Computed values

anisotropic Eliashberg theory in r2SCAN run on rock-salt TiN finished: superconducting temperature by anisotropic Eliashberg theory in r2SCAN = 12.1 K; vs experiment: superconducting temperature 4.8 K (fcc)
r²SCAN run on enargite-type Cu₃PSe₄ finished: lattice thermal conductivity along a at 300 K by the Boltzmann equation in r2SCAN = 2.85 W/(m K), lattice thermal conductivity along b at 300 K by the Boltzmann equation in r2SCAN = 2.70 W/(m K), lattice thermal conductivity along c at 300 K by the Boltzmann equation in r2SCAN = 3.43 W/(m K), free path beyond which half of the heat is carried at 300 K by the Boltzmann equation in r2SCAN = 110.8 nm, mean lattice thermal conductivity with one isotope of each element at 300 K by the Boltzmann equation in r2SCAN = 3.01 W/(m K), share of the heat-carrying phonons' scattering that is by four-phonon collisions at 300 K by the Boltzmann equation in r2SCAN = 11.2 %
HSE run on TlYSe₄ (No. 125) finished: lattice thermal conductivity along a at 300 K by the Boltzmann equation in HSE06 = 1.41 W/(m K), lattice thermal conductivity along b at 300 K by the Boltzmann equation in HSE06 = 1.41 W/(m K), lattice thermal conductivity along c at 300 K by the Boltzmann equation in HSE06 = 0.46 W/(m K), free path beyond which half of the heat is carried at 300 K by the Boltzmann equation in HSE06 = 5.8 nm, mean lattice thermal conductivity with one isotope of each element at 300 K by the Boltzmann equation in HSE06 = 1.10 W/(m K), share of the heat-carrying phonons' scattering that is by four-phonon collisions at 300 K by the Boltzmann equation in HSE06 = 17.3 %
GGA-PBEsol run on Nb5Al2C3 (R-3m) finished: formation energy = -0.61 eV/atom
r2SCAN+U run on KV(HPO₄)(PO₄) (No. 7) (remark: the magnetic order is undecided) finished: net magnetic moment = 0.08 μB/atom
HSE run on β-Ga2O3 (C2/m) finished: theoretical least direct gap = 4.17 eV, theoretical band gap with spin-orbit coupling = 4.17 eV, density = 5.91 g/cm³, energy above competing phases = -315 meV/atom; vs experiment: smallest direct gap 4.9 eV (β, ARPES), band gap 4.9 eV (monoclinic), density 5.88 g/cm³ (beta)
r²SCAN run on Ag₂NiF₆ (No. 14) finished: volume = 13.4 Å³/atom
r2SCAN+rVV10 run on ZnSiBi2 (P-4m2) finished: net magnetic moment = 0.00 μB/atom
r2SCAN with independent particles and HSE06's gap run on SrGe2O5 (Pbam) finished: Abbe number = 45.3, spread of the onset of absorption between polarisations = 0.11 eV, electronic permittivity by independent particles = 3.48, limiting solar efficiency of a film 500 nm thick = 0.0 %, absorption coefficient at 589 nm = 0.00 per μm
r2SCAN+rVV10 run on YWN2 (Pnma), (012) surface finished: surface energy = 2.12 J/m2
r²SCAN run on Hf4TaC4 (I4/m) finished: formation energy = -0.91 eV/atom
r²SCAN run on GdRhTe (No. 62) finished: bulk modulus = 80 GPa
r2SCAN with the coupling to phonons run on ZrTi3N4 (Cmmm) finished: Sommerfeld coefficient γ in r2SCAN, with any correction for spin-orbit coupling = 14.02 mJ/(mol K²)
r²SCAN run on (021) CrB-type HfAl surface finished: work function = 4.48 eV
phonons alone in r2SCAN, at 300 K run on NbV₂C₂ (No. 166) finished: mean free path of electrons at 300 K in r2SCAN, with any correction for spin-orbit coupling = 6.7 nm, phonon-limited resistivity at 300 K = 17.08 μΩ cm
HSEsol run on K₂CuSb (No. 63) finished: net magnetic moment = 0.00 μB/atom
r²SCAN run on YPt₂ (No. 227) finished: shear modulus = 81 GPa, Young's modulus = 211 GPa
ensemble Monte Carlo (on r2SCAN's valleys corrected by HSE06) run on Ca₂CdSe₃ (No. 9) finished: fall of the electrons' velocity between the field of its maximum and twice that field = 33 %, maximum drift velocity of electrons = 1.18 10⁷ cm/s, field at which electrons reach 90% of their maximum velocity = 79 kV/cm, electron mobility along the field by Monte Carlo = 160 cm²/(V s), field at the electrons' peak velocity = 100 kV/cm, mean energy of electrons at 100 kV/cm = 0.292 eV
HSE run on LaTa₃O₉ (No. 62) finished: free path beyond which half of the heat is carried at 300 K by the Boltzmann equation in HSE06 = 11.0 nm, share of the heat-carrying phonons' scattering that is by four-phonon collisions at 300 K by the Boltzmann equation in HSE06 = 6.6 %
DD-r2SCANH with spin-orbit coupling run on La₃InSe₆ (No. 36) finished: excess of the least direct gap over the band gap by DD-r2SCANH = 0.13 eV
r2SCAN+rVV10 run on CaMg₂P₂ (No. 164) finished: largest acousto-optic figure of merit for longitudinal sound = 1.29 10⁻¹⁵ s³/kg, largest Brillouin figure n⁷p²/ρv = 158 10⁻⁹ m² s/kg, change of the mean refractive index with pressure = 2.42 10⁻³ per GPa, largest stress-optic coefficient = 8.76 per TPa
r²SCAN run on GeAs₃S₆ (No. 146) finished: least plasma energy over polarisations = 1.56 eV, ratio of the second-greatest to the greatest of the three principal plasma energies = 1, share of sunlight that a flat surface absorbs = 73 %, plasmonic quality −ε1/ε2 at 1064 nm = 0.00, reflectance at 1064 nm = 23 %, contrast of the reflectance between polarisations at 1064 nm = 6 points
r²SCAN run on Ti₂TaC₂ (No. 15) finished: density = 8.02 g/cm³, energy above competing phases = 71 meV/atom, cohesive energy = 7.32 eV/atom, states at Fermi level = 0.40 per eV per atom
r²SCAN run on SrCdIn (No. 12) finished: volume = 29.3 Å³/atom